Calculated properties

bixbyite-phase Y2O3(111) after hydroxylation, with 3.1 OH/nm² in bridging positions, C atom (in C2H3O2; bonded to 2 O and C) of reacted acetic acid (split into C2H3O2 (on Y) and H (on O)), areal coverage of 0.52 per square nanometer
functional: HSE06 ΔSCF on r²SCAN+rVV10 geometries
remark: not checked against measurements; other products may be lower; less sure, as electrons probably drifted into a level that the hole pulls down
core-level C 1s binding-energy shift (relative to C bonded to 2 O and C in gaseous AcOH): -2.40 eV

pristine β-Si3N4(0001), C atom (in C6H18N3Si; bonded to 3 H and N; C-N 1.50 Å; one of 4 alike) of reacted SiH(NMe2)3 (split into C6H18N3Si (on N and Si) and H (on N)), areal coverage of 0.67 per square nanometer
functional: r²SCAN ΔSCF on r²SCAN+rVV10 geometries
remark: not checked against measurements; the surface is metastable, as it has a lower form; other products may be lower
core-level C 1s binding-energy shift (relative to C bonded to 3 H and N in gaseous SiH(NMe2)3): 0.10 eV
initial-state part of the C 1s shift (relative to C bonded to 3 H and N in gaseous SiH(NMe2)3): 1.38 eV
final-state (screening) part of the C 1s shift (relative to C bonded to 3 H and N in gaseous SiH(NMe2)3): -1.28 eV

bare Si0.5Ge0.5(100), with buckled dimers (p(2×2)), C atom (in C4H10AlO; bonded to 3 H and C; one of 2 alike) of reacted AlMe2(OiPr) (split into C4H10AlO (on Ge and Si) and CH3 (on Si)), coverage 0.82 per nm²
functional: HSE06 ΔSCF on r²SCAN+rVV10 geometries
remark: not checked against measurements; one random arrangement of the alloy; other products may be lower
core-level C 1s binding-energy shift (relative to C bonded to 3 H and C in gaseous AlMe2(OiPr)): 0.03 eV

(101)-oriented α-cristobalite SiO2 with a single-silanol surface concentration of 4.9 × 10¹⁴ cm⁻², C atom (in CHFeO2; bonded to H and 2 O) of the adsorbed product of the step O-Fe(C5H5)* + HCOOH → O-Fe(O2CH)* + CpH (earlier: FeCp2 binds at O-H and loses Cp as CpH), areal coverage of 0.61 per square nanometer
functional: PBEsol ΔSCF on r²SCAN+rVV10 geometries
remark: not checked against measurements; the product may have lower forms; less sure, as electrons probably drifted into a level that the hole pulls down
core-level C 1s binding-energy shift (relative to C bonded to H and 2 O in gaseous HCOOH): -1.72 eV

alpha-Al2O3 (R-3c), C on O's site next to Ca on Al's site, charge +1, atom: C with 2 O at 1.51 to 1.56 Å, 2 Al at 1.92 to 1.93 Å and 1 Ca at 2.46 Å, part of the defect
functional: HSE06 ΔSCF on r²SCAN geometries
remark: such values missed their lab check
core-level C 1s binding-energy shift (relative to C on Al's site at charge +1): -6.21 eV

bare Ru(0001) slab, C atom (bonded to 2 H, N and C) of intact adsorbed HNEtMe, areal coverage of 0.99 per square nanometer
functional: RPBE ΔSCF on r²SCAN+rVV10 geometries
remark: not checked against measurements
core-level C 1s binding-energy shift (relative to C bonded to 2 H, N and C in gaseous HNEtMe, after adding the adsorbate-free surface's work function): -0.67 eV

bare (110)-oriented surface of rutile-structured SnO2, C atom (in C2H3O2; bonded to 3 H and C) of reacted acetic acid (split into C2H3O2 (on Sn) and H (on O)), areal coverage of 0.78 per square nanometer
functional: PBEsol ΔSCF on r²SCAN+rVV10 geometries
remark: not checked against measurements; other products may be lower
core-level C 1s binding-energy shift (relative to C bonded to 3 H and C in gaseous AcOH): -0.24 eV

hydroxylated wurtzite ZnO(10-10), with 3.0 terminal OH, 3.0 bridging OH and 3.0 H2O per nm², C atom (in C2H5Zn; bonded to 3 H and C) of the adsorbed product of the step O-H* + ZnEt2 → O-ZnEt* + C2H6, coverage 0.75 per nm²
functional: HSE06 ΔSCF on r²SCAN+rVV10 geometries
remark: not checked against measurements; the product may have lower forms
core-level C 1s binding-energy shift (relative to C bonded to 3 H and C in gaseous ZnEt2): -0.90 eV

O-covered Ir(111) (0.25 ML, fcc sites, 2×2), C atom (bonded to 3 H and O; one of 4 alike) of intact adsorbed Ti(OMe)4, areal coverage of 0.98 per square nanometer
functional: PBEsol ΔSCF on r²SCAN+rVV10 geometries
remark: not checked against measurements; a bond of the surface opens
core-level C 1s binding-energy shift (relative to C bonded to 3 H and O in gaseous Ti(OMe)4, after adding the adsorbate-free surface's work function): -0.92 eV

bare amorphous InGaZnO4 substrate, C atom (in C5HF6O2; bonded to O and 2 C; one of 2 alike) of reacted hexafluoroacetylacetone (enol) (split into C5HF6O2 (on In and Zn) and H (on O)), areal coverage of 0.86 per square nanometer
functional: HSE06 ΔSCF on r²SCAN+rVV10 geometries
remark: not checked against measurements; one small patch, and a learned potential made the glass; other products may be lower; less sure, as electrons probably drifted into a level that the hole pulls down
core-level C 1s binding-energy shift (relative to C bonded to O and 2 C in gaseous Hhfac, a mean over 2 such atoms): -0.72 eV

bare monoclinic ZrO2(-111), C atom (in C12H10Co2O6; bonded to H, C and 2 Co) of reacted dicobalt hexacarbonyl tert-butylacetylene (rearranged), coverage 0.75 per nm²
functional: HSE06 ΔSCF on r²SCAN+rVV10 geometries
remark: not checked against measurements; other products may be lower
core-level C 1s binding-energy shift (relative to C bonded to H, C and 2 Co in gaseous CCTBA): -0.24 eV

bare W(110), C atom (bonded to 2 H, C and Al, and to W of the surface; C-C 1.52 Å, C-Al 2.16 Å, C-surface W 2.44 Å) of intact adsorbed AlEt3, coverage 0.88 per nm²
functional: RPBE ΔSCF on r²SCAN+rVV10 geometries
remark: not checked against measurements; at best metastable, as a reacted form is lower
core-level C 1s binding-energy shift (relative to C bonded to 2 H, C and Al in gaseous AlEt3, after adding the adsorbate-free surface's work function): -0.43 eV

Mo(110), with half a layer of O in threefold hollows (2×1), C atom (in C4H10O3P; bonded to 3 H and C) of reacted BuPO3H2 (split into C4H10O3P (on Mo) and H (on O)), coverage 0.55 per nm²
functional: r²SCAN ΔSCF on r²SCAN+rVV10 geometries
remark: not checked against measurements; other products may be lower; the hole is probably overscreened in this small cell
core-level C 1s binding-energy shift (relative to C bonded to 3 H and C in gaseous BuPO3H2, after adding the adsorbate-free surface's work function): -0.54 eV
final-state (screening) part of the C 1s shift (relative to C bonded to 3 H and C in gaseous BuPO3H2, after adding the adsorbate-free surface's work function): -1.03 eV

bare Co(0001), C atom (bonded to 2 H, O and C) of intact adsorbed BuOH, coverage 1.19 per nm²
functional: RPBE ΔSCF on r²SCAN+rVV10 geometries
remark: not checked against measurements
core-level C 1s binding-energy shift (relative to C bonded to 2 H, O and C in gaseous BuOH, after adding the adsorbate-free surface's work function): -0.79 eV

pristine (101) facet of anatase TiO2, C atom (bonded to H and 2 C; one of 2 alike) of intact adsorbed thiophene, areal coverage of 0.86 per square nanometer
functional: HSE06 ΔSCF on r²SCAN+rVV10 geometries
remark: not checked against measurements
core-level C 1s binding-energy shift (relative to C bonded to H and 2 C in gaseous thiophene): -0.37 eV

bare Al(111), C atom (bonded to 3 H and C; one of 4 alike) of intact adsorbed Hf(NEtMe)4, coverage 0.69 per nm²
functional: RPBE ΔSCF on r²SCAN+rVV10 geometries
remark: not checked against measurements; the hole is probably overscreened in this small cell; a charge-transfer final state, so the main line may lie higher
core-level C 1s binding-energy shift (relative to C bonded to 3 H and C in gaseous Hf(NEtMe)4, after adding the adsorbate-free surface's work function): -0.50 eV